HSE06 run on TaTlF6 [R-3, #148] finished: calculated minimum direct energy gap = 5.97 eV